Computed values

r²SCAN gives Ni6Sc2B [Fm-3m] (partner: Ru(0001)) an adhesion work on the Ru(0001) surface (r2SCAN meta-GGA) of 4.06 J m⁻², an adhesion-to-cohesion ratio for contact with ruthenium (0001) at the r²SCAN level of 0.72 and a specific interfacial energy in contact with ruthenium (0001) using the r2SCAN functional of 0.51 J m⁻².